Computed values

When orthorhombic Hf3SiN (#63) is calculated with r2SCAN, the heat of formation is -1.25 eV atom⁻¹.
When CoPt3Ni3 (Imm2) is calculated with SevenNet-0 (machine-learned potential), the heat of formation is 0.01 eV atom⁻¹.